First-principles data

Formula	Space group	Case	Functional	Density of states within about 0.4 eV of the Fermi level [states/eV per atom]
orthorhombic In₇As₅Sb₂	Immm, orthorhombic	neutral As self-interstitial, simulation box of 28 atoms	vdW-DF3-opt1	0.408